Ga7NP3As3 [R3m]
functional: DFT-PBEsol
E_form: -0.26 eV per atom